DFT results

InFeTi2 (110) surface in P4/mmm, no. 123, slab thickness = 6.1 Å; GGA-PBEsol; density of states within about 0.2 eV of the Fermi level: 1.097 states/eV per atom
Ag3Au2Pd2 in C2/m, no. 12; GGA-PBEsol; density of states within about 0.2 eV of the Fermi level: 0.311 states/eV per atom